DFT results

## ordered Hf0.5Zr0.5N (space group P-6m2), neutral hafnium on the zirconium site (Hf_{Zr}), 36-atom simulation cell, with respect to the elemental phases
MACE-MPA-0 (machine-learned potential) results
E_form: -0.14 eV